First-principles data

According to r2SCAN meta-GGA, the (100) surface of CuAg$_3$Zn$_2$ intermetallic (space group C2/m) has a work function of 4.10 eV.
At the r2SCAN meta-GGA level, the (101) surface of barium yttrium germanide BaYGe (space group Pnma) shows a work function of 1.98 eV.
At the r2SCAN meta-GGA level, the (013) surface of lanthanum palladium boride LaPd$_4$B (space group Pnma) shows a work function of 3.89 eV.
At the r2SCAN meta-GGA level, Pd3AuN(110) surface (space group Pm-3m) shows a work function of 4.73 eV.
According to r2SCAN meta-GGA, the (100) surface of tantalum gallium silicide TaGaSi (space group Fdd2) has a work function of 3.90 eV.
At the r2SCAN meta-GGA level, the (105) surface of lithium niobium oxide Li$_2$NbO$_3$ (space group Immm) shows a work function of 2.30 eV.
According to r2SCAN+rVV10, the (0001) surface of Pb2Sc5Ti2N6 (space group P63/mmc) has a work function of 4.68 eV.
According to r2SCAN meta-GGA, the (103) surface of yttrium hafnium nitride Y$_2$HfN$_3$ (space group Immm) has a work function of 1.57 eV.
At the r2SCAN meta-GGA level, FeCo$_2$Ge$_2$As$_4$(100) (space group P2$_1$/c) (spin-restricted) shows a work function of 5.15 eV.
According to r2SCAN meta-GGA, the (010) surface of Y4PtS2 (space group Cmcm) has a work function of 3.07 eV.
At the r2SCAN meta-GGA level, CsCl-type RuGa(110) shows a work function of 4.73 eV.
At the r2SCAN meta-GGA level, the (11$\bar{1}$) surface of scandium cobalt silicide Sc$_2$Co$_3$Si$_5$ (space group C2/c) shows a work function of 4.30 eV.
At the r2SCAN meta-GGA level, B2 YZn(211) (space group Pm$\bar{3}$m) shows a work function of 3.27 eV.
According to DFT (PBEsol), the (101) surface of La4YON4 (space group C2/m) has a work function of 1.64 eV.
At the r2SCAN meta-GGA level, the (111) surface of zirconium molybdenum germanide Zr$_4$MoGe$_3$ (space group I4/mcm) shows a work function of 3.92 eV.
According to r2SCAN meta-GGA, the (112) surface of strontium indium nitride Sr$_4$In$_2$N (space group I4$_1$/amd) has a work function of 2.31 eV.